DFT results

Formula & System & Method & Remark & Segregation energy ΔE_seg from a bulk W substitutional site (negative if bound) [eV] \\
\hline
Sn at the W Σ3 (111) symmetric tilt GB with [1-10] tilt axis (bcc) & substitutional at the most compressed W site, one solute per 0.70 nm² & r²SCAN & this method missed its lab check & -0.67 \\